[r²SCAN+rVV10] orthorhombic Tl₅NbS₄Cl₂ (Amm2, #38): effective hole mass along the crystallographic c axis = 0.86 m₀, hole effective mass along b = 0.90 m₀, effective mass of holes in the a direction = 1.0 m₀